First-principles data

* SrAg2O3 (Pmmn): r2SCAN closest Ag–O contact distance 2.06 Å, closest Sr–O contact distance 2.41 Å
* TiTaO4 (Cmm2): r²SCAN+U closest Ta–O contact distance 1.93 Å, closest Ti–O contact distance 1.97 Å
* KLa2NbO6 (C2/m): r2SCAN closest Nb–O contact distance 1.83 Å, closest La–O contact distance 2.36 Å, closest K–O contact distance 2.62 Å
* orthorhombic praseodymium scandate: r2SCAN closest Sc–O contact distance 2.09 Å, closest Pr–O contact distance 2.37 Å
* Rb3NaBe2F8 (P-3m1): r2SCAN closest Be–F contact distance 1.51 Å, closest Na–F contact distance 2.28 Å, closest Rb–F contact distance 2.69 Å
* Ca4SeS3 (P4/mmm): r2SCAN closest Ca–S contact distance 2.82 Å, closest Ca–Se contact distance 2.88 Å
* YbH2 (Fm-3m): r2SCAN closest Yb–H contact distance 2.26 Å
* HfTe4 (P4/mcc): r²SCAN+rVV10 smallest tellurium–tellurium separation d_min 2.88 Å, closest Hf–Te contact distance 2.98 Å
* ZrCuSiP (P4/nmm): r2SCAN closest Cu–P contact distance 2.40 Å, smallest silicon–silicon separation d_min 2.53 Å, closest Zr–P contact distance 2.71 Å
* K2TiS3 (C2/c): r²SCAN+rVV10 closest Ti–S contact distance 2.21 Å, closest K–S contact distance 3.14 Å
* Zr3SnO8 (P-43m): r2SCAN closest Sn–O contact distance 1.97 Å, closest Zr–O contact distance 2.13 Å
* La3AlVS7 (P63): r2SCAN closest Al–S contact distance 2.22 Å, closest V–S contact distance 2.53 Å, closest La–S contact distance 2.89 Å
* SC16 gallium arsenide: r2SCAN closest Ga–As contact distance 2.41 Å
* trechmannite (AgAsS2): r2SCAN closest As–S contact distance 2.23 Å, closest Ag–S contact distance 2.61 Å
* Rb2CuCl4 (rubidium tetrachlorocuprate) (Cmce): r²SCAN+rVV10 closest Cu–Cl contact distance 2.27 Å, closest Rb–Cl contact distance 3.25 Å
* V3Co (Pm-3n): r2SCAN smallest vanadium–vanadium separation d_min 2.31 Å, closest V–Co contact distance 2.58 Å
* W3Se2S4 (P3m1): r²SCAN+rVV10 closest W–S contact distance 2.42 Å, closest W–Se contact distance 2.51 Å
* Sr2LaGaO5 (Fmmm): r2SCAN closest Ga–O contact distance 1.83 Å, closest La–O contact distance 2.36 Å, closest Sr–O contact distance 2.40 Å
* Ba4Mn3ZrO12 (R-3m): r²SCAN+U closest Mn–O contact distance 1.89 Å, closest Zr–O contact distance 2.09 Å, closest Ba–O contact distance 2.82 Å
* serrabrancaite (MnPO4·H2O): r²SCAN+U closest H–O contact distance 0.99 Å, closest P–O contact distance 1.53 Å, closest Mn–O contact distance 1.90 Å
* CuIn3Sb2Te2 (P-4m2): r²SCAN+rVV10 closest Cu–Te contact distance 2.60 Å, closest In–Sb contact distance 2.80 Å
* monoclinic strontium chromate: r2SCAN closest Cr–O contact distance 1.63 Å, closest Sr–O contact distance 2.58 Å
* AgBiO2 (P21/m): r²SCAN+rVV10 closest Ag–O contact distance 2.06 Å, closest Bi–O contact distance 2.15 Å
* CePt3 (Pm-3m): r2SCAN closest Ce–Pt contact distance 2.93 Å
* orthorhombic manganese phosphide (Pnma): r2SCAN closest Mn–P contact distance 2.28 Å
* (NH4)2NaInF6 (Fm-3m): r2SCAN closest N–H contact distance 1.02 Å, closest In–F contact distance 2.08 Å, closest Na–F contact distance 2.20 Å
* AlSiP (R3m): r2SCAN closest Si–P contact distance 2.29 Å, closest Al–P contact distance 2.36 Å, smallest silicon–silicon separation d_min 2.36 Å
* La2TeO6 (lanthanum orthotellurate) (P212121): r2SCAN closest Te–O contact distance 1.91 Å, closest La–O contact distance 2.38 Å
* Ag2NiVS4 (P-42m): r2SCAN closest Ni–S contact distance 2.21 Å, closest V–S contact distance 2.22 Å, closest Ag–S contact distance 2.52 Å
* zinc-blende beryllium oxide: r2SCAN closest Be–O contact distance 1.64 Å
* ThFeAsN (P4/nmm): r2SCAN closest Th–N contact distance 2.34 Å, closest Fe–As contact distance 2.45 Å
* Rb2Zn3S4 (Ibam): r2SCAN closest Zn–S contact distance 2.32 Å, closest Rb–S contact distance 3.42 Å